DFT results

We ran DD-RSH-CAM on NaBaLaBr₆ (P3, No. 143) and found that its calculated bandgap is 6.42 eV.

We ran HSE12s on CuIn3P2S2 (P-4m2) and found that its calculated bandgap is 1.31 eV.

We ran HSE on MgAl2GeN4 (I-4) and found that its calculated bandgap is 4.46 eV.

When ScZrTi₂P₂ (I4mm, No. 107) is calculated with HSEsol, the calculated bandgap is 0.00 eV.